First-principles data

Q: What does PBEsol give for PdSi (Pnma) (MnP-type structure, axes b < a < c, in shear on (001) along [010], other stresses relaxed) (remark: the same calculation in r2SCAN missed its lab check; the structure may change to another form before the highest stress; in r2SCAN an instability sets in before the peak)?
A: The theoretical shear strength at the first true-stress peak is 8.78 GPa.

Q: What does HSE06 ΔSCF on r²SCAN+rVV10 geometries give for a surface O atom (bonded to H and Ti, and to Mo of the adsorbate; 0.4 Å above the adsorbate-free surface's top heavy atom) beside the adsorbed product of the step O-H* + MoO2Cl2 → O-MoO2Cl* + HCl on hydroxylated anatase TiO2(001) surface (4.7 terminal OH/nm²) (at a coverage of 0.78/nm²) (remark: its lab check passed, but had no case like this; the real surface's full reconstruction is left out; the product may have lower forms)?
A: The O 1s BE (vs. E_vac of the adsorbate-free surface, one-point calibration to experiment) is 537.64 eV and the O 1s relative binding energy (substrate line set to zero) is 1.88 eV.

Task: estimate the rev-vdW-DF2 result for an ordered monolayer of the alkyne C12H5F17 (R-C≡CH → RCC* + ½ H2, R = 1H,1H,2H,2H-perfluorodecyl) on bare TiN(100) (2.8 molecules per nm², 1 per cell) (remark: this kind of calculation missed its lab check; such changes were mostly too negative).
Answer: work-function modification Δϕ due to the coating 1.50 eV

Q: What does transition-state theory on ωB97M-V//r²SCAN+rVV10 with a CCSD(T) cluster correction give for the etch step (*NH)2(*O)SiF + HF(g) + NH3(g) → (*NH)(*O)SiF2···*NH2 + NH3(g) (HF adding across the Si-N back bond, with NH3 as the proton's relay; NH in place of two of the site's O neighbours) on silanol-terminated alpha-cristobalite SiO2 (101) surface, 4.9 OH nm⁻², all single silanols (1.63 nm² slab cell) (remark: r2SCAN+rVV10 missed its lab check on barriers; a higher saddle may lie on the way; the products lie above the transition state; the saddle covers only a later part of the step)?
A: The lg(k/s⁻¹) at 25 °C, reactant already adsorbed is 2.9, the lg(k/s⁻¹) at 250 °C, reactant already adsorbed is 7.1 and the lg(k/s⁻¹) at 600 °C, reactant already adsorbed is 9.3.

Task: estimate the r²SCAN+rVV10 result for the band of the symmetric C-H stretch of CH2 bonded to C and N (2 modes per cell) at the reacting site before the step O-SiH2(NEt2)* + H2O → O-SiH2(OH)* + HNEt2 (earlier: SiH2(NEt2)2 binds at O-H and loses NEt2 as HNEt2) on amorphous InGaZnO4 with 6.9 OH per nm² (1.2 nm² cell) (remark: such values missed their lab check in r2SCAN+rVV10; one small patch, and a learned potential made the glass).
Answer: minimum harmonic wavenumber among the band's modes 2984 cm⁻¹, upper end of the band's harmonic frequency range 3004 cm⁻¹, ν̃_harm (E ⊥ surface) 2984 cm⁻¹ and harmonic vibrational frequency (E ∥ surface) 2993 cm⁻¹

Q: What does RPBE on r²SCAN geometries give for Ge at an W site in a-Ni55W45 (unweighted average over sites) (remark: not checked against measurements; a learned potential made the glass; only 1 site gave a value)?
A: The substitution energy with bulk Ge and bulk W as reference states is -0.05 eV.

Q: What does rev-vdW-DF2 give for solid Bi(C5H9O)3 (C5H9O has SMILES CC(C)=CC[O-]) (molecules joined by long bonds, space group P21/c, 4 formula units per primitive cell) (remark: the crystal's bond lengths may be wrong, to judge by measurements)?
A: The mean Bi-O bond length is 2.242 Å, the shortest intermolecular d(O···O) is 2.74 Å, the closest intermolecular C···H contact is 2.72 Å, the shortest intermolecular d(H···H) is 2.24 Å and the closest intermolecular Bi···O contact is 2.47 Å.

Task: estimate the r2SCAN result for an O atom (bonded to 2 In, 1 Ga and 1 Zn; to 1 In, 1 Ga and 1 Zn without the defect; 2.87 Å from the defect) at an O vacancy (charge +2; the missing O was bonded to 3 In and 1 Zn; nearest metals In at 2.3 Å, In at 2.3 Å, In at 2.4 Å, Zn at 2.8 Å and Zn at 3.3 Å) in amorphous multicomponent oxide with In, Ga and Zn cations in a mole ratio of 2:1:3 (remark: not checked against measurements; a learned potential made the glass; without the cell's charged background, about 0.2 eV higher per unit of positive charge; with the core hole its sign may differ).
Answer: initial-state contribution to the O 1s binding energy shift from the average over O atoms in the defect-free film 0.07 eV and initial-state oxygen 1s core-electron binding energy minus that of the same atom without the defect 0.02 eV

Q: What does r²SCAN on HSE06 geometries give for a vacant aluminum site adjacent to a substitutional sulfur impurity at the nitrogen site in w-aluminium nitride (charge +1, spin 3/2, about Cs symmetry, nucleus: Al with 4 N at 1.88 to 1.89 Å, 1.88 Å from the atom with the most spin, mean of 2 alike, the higher in isotropic coupling's size of 2 such) (remark: the ground state is unsure; the isotropic part lacks core polarization)?
A: The ²⁷Al isotropic hyperfine coupling constant is -10.1 MHz and the ²⁷Al dipolar hyperfine coupling b (A_∥ = a_iso + 2b) is 0.25 MHz.

Q: What does r2SCAN give for interstitial Cr in wurtzite BeO (P63mc) (in the lowest form on its migration path) (remark: a rival form or path lies close; not checked against measurements)?
A: The relaxation volume in charge state +3 with the Fermi level at the valence band maximum is 19.1 Å3 and the relaxation volume (charge state +3, electron reservoir at the CBM) is 42.8 Å3.

Q: What does HISS + one-dimensional multiphonon theory with HSE06 coupling give for a vacant gallium site adjacent to a substitutional tin impurity at the gallium site in zinc-blende gallium monoarsenide (total spin moment of 1 μB in the -1 charge state and 0 μB in the -2 charge state) (remark: from an extrapolated curve; other routes probably dominate; such values missed their lab check badly, and real capture can be far faster)?
A: The direct multiphonon-emission cross section for conduction-band electron capture at room temperature, q = -1 is 2.7e-21 cm².

Q: What does HSE06 ΔSCF on r²SCAN geometries give for Sr on Hf's site next to interstitial F in monoclinic HfO2 (P21/c) (charge -3, atom: F with 3 Hf at 2.21 to 2.82 Å, 7 O at 2.36 to 2.75 Å and 1 Sr at 2.48 Å, part of the defect) (remark: such values missed their lab check, which had only other elements)?
A: The F 1s XPS chemical shift vs. F on the O site (q = +1) is -2.49 eV.

Task: estimate the transition-state theory on r²SCAN+rVV10 result for the reaction Si-H + CH3OH → Si-OCH3 + H2 of one molecule with one Si-H bond in hydrogenated amorphous silicon carbide (SiC:H) with 42% H (modelled as Si40C44H60) (at one 1.49 Å bond picked for a low transition state, with the attacked Si bonded to 1 H and 3 C, and the leaving H to 1 Si) (remark: not checked against measurements; the glass is a bond-switching model; may be several orders of magnitude too high; no tunnelling or back reaction).
Answer: log₁₀ k (k in s⁻¹, from the reactant complex, 25 °C) -11.9 and log10(r/s⁻¹) for the per-bond rate r at 25 °C and an equilibrium gas pressure of 1 bar -13.3

Q: What does HSE06 give for a substitutional chromium impurity at the aluminum site in corundum (aluminium oxide) (charge +1, spin 1, about C1 symmetry, nucleus: O with 1 Cr at 1.84 Å and 3 Al at 1.89 to 2.04 Å, 1.84 Å from the atom with the most spin)?
A: The ¹⁷O isotropic hyperfine coupling constant is 3.18 MHz, the electron–nuclear dipolar coupling constant T for ¹⁷O (A∥ = A_iso + 2T) is -3.40 MHz, the electric quadrupole interaction constant eQV_zz/h of O-17 is -2.81 MHz, the electric field gradient asymmetry parameter is 0.48, the atomic spin population (Voronoi partitioning) is 0.004 electrons and the s-projected spin magnetization within the atom's PAW sphere is -0.001 electrons.

Task: estimate the TASK on r²SCAN geometries result for InGaZnO4 (R3m) with As on 11.1% of the In sites (1.4×10²¹ cm⁻³) (crystal with Ga and Zn in separate layers, periodic array of neutral dopants, at the undoped r2SCAN lattice, site symmetry m, no spin-orbit coupling) (remark: not checked against measurements; another form is close in energy, and other methods may prefer it).
Answer: centroid of the As p resonance in the conduction band relative to E_VBM 5.67 eV, bottom of the As p level in the conduction band (above the valence band edge) 5.42 eV, top of the As p level in the conduction band above the valence band edge 5.94 eV, As p-level occupancy in the conduction band 0.0 % and share on As of the As p level in the conduction band 36 %

Task: estimate the r2SCAN result for Ti diffusion along the Σ13 (510)[001] symmetric tilt grain boundary in bcc Mo (remark: this method missed its lab check).
Answer: migration energy of the Ti–vacancy pair on Mo sites along [001] 1.82 eV, migration energy of the Ti–vacancy pair on Mo sites along [1-50] 3.25 eV, migration energy of the Ti interstitial or interstitialcy along [001] 1.45 eV and migration energy of the Ti interstitial or interstitialcy along [1-50] 4.17 eV